Calculated properties

1. clean NiAl(110), surface Ni atom (bonded to 6 Al and 4 Ni, and to N of the adsorbate; level with the adsorbate-free surface's top heavy atom) beside intact adsorbed NH2, adsorbate coverage of 1.08 per nm²: r2SCAN ΔSCF on r2SCAN+rVV10 geometries (remark: its lab check passed, but had no case like this) BE(Ni 2p3/2) relative to the Fermi edge with single-line experimental calibration 852.52 eV, ΔBE(Ni 2p3/2) vs. the substrate peak -0.35 eV, Ni 2p3/2 initial-state shift vs. the substrate line -0.11 eV, final-state relaxation term in BE(Ni 2p3/2) − BE(substrate Ni 2p3/2) -0.24 eV
2. pristine (010) facet of Pnma NiSi (smallest lattice constant b), surface Ni atom (bonded to H and 5 Si, and to Si of the adsorbate; 0.2 Å above the adsorbate-free surface's top heavy atom) beside intact adsorbed SiH3, adsorbate coverage of 0.89 per nm²: PBEsol ΔSCF on r2SCAN+rVV10 geometries (remark: its lab check passed, but had no case like this; the thin slab distorts; the surface is metastable, as it has a lower form; its calibration, in a metal, may not carry over; at best metastable, as a reacted form is lower) BE(Ni 2p3/2) relative to the Fermi edge with single-line experimental calibration 853.15 eV